Ba2InSbSe5 in P21, bromine replacing selenium (Br_Se) (next to 1 In and 2 Sb), 1 in 20 by r2SCAN (remark: doubtful: the cells may differ in a second way, such as a distortion that only some of them made, so their differences needn't come from the stated change) -> substitution energy -0.10 eV
Cd5Hg3Se4Te4 in Pm, gallium replacing mercury (Ga_Hg) (site 1 of 3), 1 in 6 by MACE-MPA-0 (machine-learned potential) -> substitution energy -0.29 eV
WC-type tantalum(III) nitride, rhenium replacing tantalum (Re_Ta), 1 in 18 by PBEsol -> substitution energy 3.50 eV
Co3Ni5Ge8 in Pm, In substituting for Ge (site 2 of 8), 1 in 16 by LDA (remark: doubtful: it includes the strain energy of another functional's geometry) -> substitution energy 0.97 eV
CdF6K2Na in I4/m, aluminum replacing cadmium (Al_Cd), 1 in 4 by r2SCAN -> substitution energy -9.11 eV
IrO4Y in P21/c, nitrogen replacing oxygen (N_O) (site 1 of 4), 1 in 32 by r2SCAN -> substitution energy 3.96 eV
Sc6IrTe2 in P31m, Pb substituting for Ir, 1 in 6 by HSE06 (remark: doubtful: it includes the strain energy of another functional's geometry) -> substitution energy 1.62 eV
K3Ni2F7 in I4/mmm, O substituting for F (site 3 of 3), 1 in 14 by r2SCAN (remark: not the ground state) -> substitution energy 3.17 eV